{"formula": "bare (110)-oriented NiAl surface", "case": "ordered monolayer of the carboxylic acid C13H10O2 (R-COOH → RCOO* + ½ H2, R = biphenyl-4-yl)", "xc": "BEEF-vdW on rev-vdW-DF2 geometries", "remark": "this kind of calculation missed its lab check", "packing density with the lowest energy per molecule (out of 3.46 and 4.33) [molecules/nm²]": 4.33}
{"formula": "the gas-phase dissociation SiF3(NiPr2)⁺ → SiF3 + NiPr2⁺ (rearranged)", "xc": "ωB97M-V//ωB97X-D3(BJ)", "remark": "not checked against measurements", "dissociation energy at 0 K [eV]": 0.69}
{"formula": "ordered Ga₀.₁₂₅Al₀.₈₇₅N", "sg": "Cm", "case": "substitutional Pb on the Al site, an ordered alloy, on the 2a site with 4 N neighbours at a mean 1.90 Å", "xc": "r2SCAN with HSE06 band edges", "remark": "this method missed its lab check on levels", "zero phonon line (hole capture at charge 0) [eV]": 3.32, "relaxation energy (hole capture at charge 0) [eV]": 0.79, "mean phonon energy (hole capture at charge 0) [meV]": 73, "lower bound on the Huang Rhys factor (hole capture at charge 0)": 10.9, "classical barrier to nonradiative capture (hole capture at charge 0) [eV]": 2.01, "emission width at 300 K (hole capture at charge 0) [eV]": 0.60}
{"formula": "zinc-blende GaAs", "case": "substitutional Ir on the Ga site, charge +1, 1 unpaired electron, no free-carrier scattering", "xc": "PBEsol (partly with r2SCAN force constants) + T-matrix and Boltzmann transport", "remark": "the same calculation in r2SCAN missed its lab check on dopants that give free carriers; the defect's scattering is probably a little low; leaves out scattering by the defect's spin or reorientation; rough, as its electronic state depends on the k-points", "lattice thermal conductivity at 300 K (1e17 defects/cm³) [W/(m K)]": 35.7, "lattice thermal conductivity at 300 K (1e18 defects/cm³) [W/(m K)]": 34.2, "lattice thermal conductivity at 300 K (1e19 defects/cm³) [W/(m K)]": 27.4, "lattice thermal conductivity at 300 K (1e20 defects/cm³) [W/(m K)]": 14.7, "lattice thermal conductivity at 300 K (1e21 defects/cm³) [W/(m K)]": 5.01}